DFT results

[DFT-r2SCAN] orthorhombic NdCoO3 (space group Pnma): r2SCAN-calculated ε_inf = 9.03